First-principles data

We ran DFT-r2SCAN on alunite (Al₃H₆KO₁₄S₂) and found that its second-order elastic constant C33 is 69.7 GPa, its second-order elastic constant C44 is 44.2 GPa and its second-order elastic constant C66 is 71.1 GPa.
When bcc iron is calculated with DFT-PBEsol, the second-order elastic constant C33 is 329 GPa, the second-order elastic constant C44 is 134 GPa and the second-order elastic constant C66 is 134 GPa. In experiments on Fe (Im-3m), the C44 is 116 GPa (bcc, 250 K).
We ran B3LYP on hexagonal lutetium manganite [P6₃cm] and found that its second-order elastic constant C33 is 344 GPa, its second-order elastic constant C44 is 107 GPa and its second-order elastic constant C66 is 62.5 GPa.
When sodium nitrite [Imm2] is calculated with DFT-PBE, the second-order elastic constant C33 is 56.1 GPa, the second-order elastic constant C44 is 11.8 GPa and the second-order elastic constant C66 is 10.0 GPa.